HSE06 gives Ni substituting for Pt in free-standing monolayer 1T-PtSe₂ (remark: a hybrid suits the metal reservoir poorly; a lower bound, as the guest's own compounds aren't counted; not checked against measurements) an energy of formation when neutral, platinum-rich, taking nickel from its fcc crystal of 0.91 eV and an energy of formation when neutral, selenium-rich, taking nickel from its fcc crystal of -0.64 eV.
dielectric-dependent range-separated hybrid r2SCAN predicts that Ta_W substitutional impurity in unsupported Janus monolayer WSSe with 2H structure (remark: a charge is only barely stable) has a thermodynamically stable charge state with the Fermi level at mid-gap of -1 e, a maximum stable charge state of 1 e and a minimum stable charge state of -1 e.
r2SCAN+rVV10 gives tetragonal-phase ZrO₂ with space group P42/nmc (polar-phase (001) in-plane lattice, ε∥ = +1%, this phase in its lowest-energy epitaxial orientation) (remark: not checked against measurements) a mean electronic dielectric constant of 5.06.
harmonic transition-state theory on rev-vdW-DF2 predicts that the reaction Mo(C2H5)Cp2Cl* → MoCp2Cl* + C2H5* on Mo(110) (remark: this method missed its lab check on barriers; a lower path, on which other bonds change too, may exist) has a log10 of the forward rate constant in s⁻¹ at 200 °C of 4.7, a log10 of the forward rate constant in s⁻¹ at 300 °C of 6.2, a log10 of the forward rate constant in s⁻¹ at 400 °C of 7.2 and a log10 of the site-normalized backward rate constant in s⁻¹ at unit coverages, 300 °C of 1.0.
r2SCAN+rVV10 predicts that Ruddlesden-Popper Ba2SnO4 (stress-free, space group I4/mmm) (remark: not checked against measurements) has an oxygen character of the valence-band-edge states of 0.93, a barium character of the valence-band-edge states of 0.06, an O contribution to the conduction band minimum of 0.49, a Sn contribution to the conduction band minimum of 0.44 and a Ba contribution to the conduction band minimum of 0.07.
optB88-vdW//rev-vdW-DF2 gives loss of one I atom from adsorbed SiFI₃ to the surface, forming SiFI₂* and I*, on Si-terminated MoSi₂(112) in the tetragonal phase (remark: the same calculation in rev-vdW-DF2 missed its lab check) an ETS − E(gas-phase reactant) of -1.91 eV.
r²SCAN gives Te-doped 3C-SiC (F-43m) with 3.12% of the Si sites substituted (1.5×10²¹ cm⁻³) (neutral dopants in a periodic supercell, lattice constants fixed at the undoped r2SCAN values, -43m site symmetry, without SOC) (remark: not checked against measurements; another form is close in energy, and other methods may prefer it) a ΔE_VBM (doped minus undoped, host cores aligned) of -0.109 eV, a Bloch spectral weight of the VB edge of 99 %, a Te contribution to the valence band maximum of 0.7 %, a CBM shift upon doping, with host-core alignment of -0.210 eV, a retained spectral weight at the conduction band minimum (CBM) of 98 % and a percentage contribution of tellurium to the conduction band minimum (CBM) of 12 %.
r2SCAN with semicore states predicts that an O atom (bonded to 1 In, 1 Ga and 1 Zn at 1.80 to 2.02 Å) in amorphous InGaZnO4 of low density (4.75 g/cm³) (defect-free, quenched sample 5) (remark: such values missed their lab check; a learned potential made the glass) has an oxygen-17 quadrupolar coupling C_Q of 4.59 MHz.
ωB97M-V//PBE0-D3(BJ) gives the gas-phase reaction SiEt4 + NH3 → SiEt3(NH2) + C2H6 a reaction enthalpy at 298 K of -58.1 kJ/mol, a Gibbs free energy of reaction at 298 K and 1 bar of -65 kJ/mol, a Gibbs free energy of reaction at 500 K and 1 bar of -71 kJ/mol and a Gibbs free energy of reaction at 700 K and 1 bar of -77 kJ/mol.
rev-vdW-DF2 predicts that Al(Me-amd)(CH₃)₂/IrAl(110) (Al/Ir termination) (Me-amd: N,N'-dimethylacetamidinate) has a ΔE_ZPE upon adsorption of 0.09 eV, a net atoms-in-molecules (AIM) charge of the adsorbate of 0.17 e, an adsorbate-induced work function change, one adsorbate per 1.02 nm² of -1.45 eV and a highest harmonic wavenumber of the adsorbate of 3084 cm⁻¹.
r2SCAN+rVV10//rev-vdW-DF2 gives the reaction CH3N(CH2)CH3* → CH3N(CH)CH3* + H* on Al/Ni-terminated NiAl(110) (remark: the same calculation in rev-vdW-DF2 missed its lab check) a forward barrier Ea,fwd, referenced to the adsorbed reactant of 0.66 eV.
r2SCAN-D4//ωB97X-D3(BJ) gives the gas-phase dissociative electron attachment e⁻ + MoCl4Br → MoCl3Br⁻ + Cl (remark: not checked against measurements) an Eth (thermochemical, 0 K) of -0.47 eV.
rev-vdW-DF2 gives Cl on Se's site beside Cl on Se's site in the same plane in free-standing monolayer 2H-WSe2 (remark: a lower bound, as the guest's own compounds aren't counted; not checked against measurements) an E^f(q = 0) at the W-rich limit, Cl chemical potential set by gaseous Cl₂ of 0.18 eV and an E^f(q = 0) at the Se-rich limit, Cl chemical potential set by gaseous Cl₂ of 1.66 eV.
r²SCAN gives an O atom (bonded to 1 In and 3 Ga; 3.33 Å from the defect) at interstitial H (charge -1; as a hydroxyl; nearest metals Zn at 2.4 Å, Zn at 2.5 Å, Ga at 2.5 Å, Zn at 2.8 Å and In at 3.1 Å) in amorphous InGaZnO_x (In/Ga/Zn molar ratio 1/3/2) (remark: not checked against measurements; a learned potential made the glass; metals trap two of the electrons, and in HSE06 such forms are almost never as stable as charge +1; includes a lasting rearrangement of the glass; without the cell's charged background, about 0.2 eV higher per unit of positive charge; with the core hole its sign may differ) an initial-state chemical shift of the O 1s binding energy from its mean in the defect-free film of 0.12 eV and a defect-induced initial-state shift in the O 1s binding energy of the same atom of -0.02 eV.
optB88-vdW//rev-vdW-DF2 gives decomposition of adsorbed Al(CH₃)₃ to adsorbed Al(CH₃)₂ and adsorbed CH₃ on the Cu(111) surface (remark: this method puts whole depositions too far uphill) a reaction energy with each species adsorbed separately of 0.16 eV.
r2SCAN+rVV10 on rescaled r2SCAN geometries predicts that H trapped at a vacancy of Nb in NbC [Fm-3m] (H next to 1 C) (remark: not checked against measurements) has an Eb of interstitial H to the vacancy (no ZPE, Eb > 0 for attraction) of 1.89 eV and a trapping energy of interstitial hydrogen at the vacancy (positive if trapping is favourable, including r2SCAN zero-point energy) of 1.93 eV.
r2SCAN+rVV10 gives the reaction Al-O + NH3 → Al-NH2 + H-O of one molecule with one Al-O bond in non-crystalline Zr₂Al₂O₇ (at one 1.83 Å bond picked for a low transition state, with the attacked Al bonded to 5 O, and the leaving O to 2 Al and 1 Zr at angles of 111° and 127° to the bond, before the molecule comes) (remark: a learned potential made the glass) a Bader effective charge of the Al being attacked of 2.50 e and a Bader charge of the leaving oxygen of -1.53 e.
r2SCAN-D4//ωB97X-D3(BJ) gives the gas-phase dissociative electron attachment e⁻ + MeCHO → HCO + CH3⁻ (parent molecule: acetaldehyde) (remark: not checked against measurements) an Eth (thermochemical, 0 K) of 3.46 eV.
harmonic transition-state theory on RPBE//rev-vdW-DF2 predicts that the reaction cyclo[CH2CHCHCHCH2CHCHCH]* → cyclo[CCHCH2CHCHCHCH2CH]* + H* on Rh(111) has a log10 of the forward rate constant in s⁻¹ at 200 °C of 7.9, a log10 of the forward rate constant in s⁻¹ at 300 °C of 8.8, a log10 of the forward rate constant in s⁻¹ at 400 °C of 9.5 and a log10 of the site-normalized backward rate constant in s⁻¹ at unit coverages, 300 °C of 8.6.
r2SCAN+rVV10 gives Ge(100)-(2×1) with one OH and one H on each dimer (OH all on the same side of the row) and adsorbed HCl (associative (non-dissociative) adsorption at 0.78 nm⁻²) (remark: not checked against measurements; at best metastable, as a reacted form is lower in r2SCAN+rVV10) a binding energy to the surface (negative if bound) of -0.41 eV.
PBEsol on HSE06 geometries predicts that Ni on Hf's site in monoclinic HfO2 [P21/c] (charge -2, spin 1, about C1 symmetry, nucleus: Ni with 4 O at 1.97 to 2.20 Å, part of the defect and with the most spin) (remark: transition-metal guests' couplings missed their lab check; the orbital term is left out, and may be large) has a ⁶¹Ni anisotropic hyperfine interaction constant b (A∥ = a + 2b) of 4.41 MHz.
harmonic transition-state theory on RPBE//rev-vdW-DF2 gives splitting of chemisorbed TiH(CH₃)Cl₂ into adsorbed Ti(CH₃)Cl₂ and a hydrogen adatom on Al-terminated Al₃Ti(110) a log10 of the forward rate constant in s⁻¹ at 200 °C of 6.3, a log10 of the forward rate constant in s⁻¹ at 300 °C of 7.6, a log10 of the forward rate constant in s⁻¹ at 400 °C of 8.6 and a log10 of the site-normalized backward rate constant in s⁻¹ at unit coverages, 300 °C of 10.6.
RPBE on r2SCAN+rVV10 geometries predicts that one Fe atom on free-standing monolayer 1H-MoS2 with O in place of both S atoms of one column (remark: the same calculation in r2SCAN+rVV10 missed its lab check) has an energy of the transition state for crossing the sheet, with the free atom as zero of 1.79 eV and an energy change from an adatom on the pristine sheet to the transition state for crossing the sheet of 3.36 eV.
B3LYP-D4/C-PCM with no outer waters gives [Al(HSO₃)(OH)(H₂O)₄]+ in water (octahedral, singlet, ligand bound by 1 O, protonated at O; ligand, in any protonation state: sulfite) an Al–O bond distance to the ligand of 1.881 Å, a d(Al–OH) of 1.817 Å, a shortest Al–OH2 bond length of 1.941 Å and a length of the longest aluminum–water bond of 1.964 Å.
CCSD(T)//ωB97X-D3(BJ) gives dissociative ionization of gaseous SrI by electron impact to give Sr + I⁺ + 2 e⁻ (remark: not checked against measurements; the neutral has a lower form) an Eth (thermochemical, 0 K) of 13.01 eV.
transition-state theory with Eckart tunneling on ωB97M-V//ωB97X-D3(BJ) predicts that the gas-phase metathesis of NbCl₅ with SiH₃N(CH₃)₂ to form Nb(N(CH₃)₂)Cl₄ and SiH₃Cl (remark: not checked against measurements) has a log10 of the high-pressure-limit rate constant (cm³ molecule⁻¹ s⁻¹) at 100 °C of -18.6, a log10 of the high-pressure-limit rate constant (cm³ molecule⁻¹ s⁻¹) at 200 °C of -18.1, a log10 of the high-pressure-limit rate constant (cm³ molecule⁻¹ s⁻¹) at 300 °C of -17.7 and a log10 of the high-pressure-limit rate constant (cm³ molecule⁻¹ s⁻¹) at 400 °C of -17.4.
RPBE on r2SCAN+rVV10 geometries predicts that a wurtzite-phase Al₀.₇₅Sc₀.₂₅N (0001) layer between two grounded C-terminated TaC (111) contacts (8 cation layers, ordered alloy whose minority cations form zigzag chains, rocksalt TaC pseudomorphic to the film, single ferroelectric domain, abrupt junctions) (remark: the same calculation in HSE06 missed its lab check) has an n-type SBH (polarization away from the interface) of 1.90 eV, an electron Schottky barrier height with polarization pointing toward the interface of 2.60 eV, a hole SBH at the interface on the tail side of the polarization vector of 1.94 eV and a p-type Schottky barrier with polarisation pointing towards the interface of 1.23 eV.
optB88-vdW//rev-vdW-DF2 predicts that an adlayer of TiCp on Si-terminated C54-TiSi2(111) (cell cross-section 1.82 nm^2) (remark: not checked against measurements; a forced packing, past saturation) has an adsorbate formation energy averaged over the layer, 4.4 nm⁻², with chemical potentials set by Ti(s), CH₄(g) and H₂(g) of 4.02 eV.
RPBE//rev-vdW-DF2 gives the loss of one H atom from adsorbed CH₃CHCO to the Co(0001) surface, leaving CH₂CHCO* and H* (remark: not checked against measurements) a reaction energy with each species adsorbed separately of 0.00 eV.
PBEsol ΔSCF on r2SCAN+rVV10 geometries predicts that an O atom (in CHO2; bonded to C; accepting an H bond from O) of reacted HCOOH (split into CHO2 (on Si) and H (on O)) on dried amorphous SiO2, with strained, exposed Si and 1.4 free OH per nm² (coverage 0.69 per nm²) (remark: its lab check passed, but had no case like this; one small patch, and a learned potential made the glass; the surface is metastable, as it has a lower form; other products may be lower) has an O 1s binding energy (referenced to the vacuum level of the adsorbate-free surface, calibrated to one measured line) of 538.81 eV and an O 1s binding energy shift relative to the substrate peak of 0.64 eV.
r2SCAN-D4//ωB97X-D3(BJ) gives the gas-phase silylation Rh(C2H4)2Cp + SiH4 → Rh(C2H4)2(SiH3) + CpH (remark: not checked against measurements; a lower saddle may exist) a singlet TS enthalpy at 298 K with respect to the isolated reactants (step 2 of 2) of 88.7 kJ/mol.
r2SCAN + harmonic transition-state theory gives interstitial H (Hᵢ) diffusion in Hf [P6₃/mmc, hexagonal] (over-barrier hopping only, fastest axis, only slightly anisotropic, in H₂ at 1 bar, treated as a dilute solid solution with no compound precipitating) (remark: this method missed its lab check on activation energies; beyond the dilute limit, so only a formal value) a log₁₀ of the permeability Φ (atoms m⁻¹ s⁻¹) at 100 °C of 18.2, a log₁₀ of the permeability Φ (atoms m⁻¹ s⁻¹) at 400 °C of 18.8 and a log₁₀ of the permeability Φ (atoms m⁻¹ s⁻¹) at 800 °C of 19.1.